With PBEsol, we obtain for Pd3Bi2Te2 (space group P-3m1) a 300 K nanowire resistivity for a square cross section 8 nm on a side of 30.6 μΩ-cm.
With PBEsol, we obtain for La2AsI2 (space group P-3m1) a 300 K nanowire resistivity for a square cross section 8 nm on a side of 48.4 μΩ-cm.
Calculations on Sc2InC MAX phase with PBEsol yield a 300 K nanowire resistivity for a square cross section 8 nm on a side of 33.0 μΩ-cm.
Calculations on Sc2OsAg2 (space group I4/mmm) with PBEsol yield a 300 K nanowire resistivity for a square cross section 8 nm on a side of 16.8 μΩ-cm.
Calculations on LiNiZnSi (space group F-43m) with PBEsol yield a 300 K nanowire resistivity for a square cross section 8 nm on a side of 17.0 μΩ-cm.
With PBEsol, we obtain for Na2TaN2 (space group P-3m1) a 300 K nanowire resistivity for a square cross section 8 nm on a side of 36.6 μΩ-cm.
Calculations on ZrTeS (space group P-3m1) with PBEsol yield a 300 K nanowire resistivity for a square cross section 8 nm on a side of 71.5 μΩ-cm.
Calculations on Zr2CN (space group R-3m) with PBEsol yield a 300 K nanowire resistivity for a square cross section 8 nm on a side of 26.1 μΩ-cm.
Calculations on Sc2TcPt (space group Fm-3m) with PBEsol yield a 300 K nanowire resistivity for a square cross section 8 nm on a side of 14.0 μΩ-cm.
Calculations on Li3IrPd2 (space group P-6m2) with PBEsol yield a 300 K nanowire resistivity for a square cross section 8 nm on a side of 8.2 μΩ-cm.
Calculations on CaTh3As4 (space group Pm-3m) with PBEsol yield a 300 K nanowire resistivity for a square cross section 8 nm on a side of 28.8 μΩ-cm.
Calculations on BaRhIrP2 (space group I-4m2) with PBEsol yield a 300 K nanowire resistivity for a square cross section 8 nm on a side of 46.8 μΩ-cm.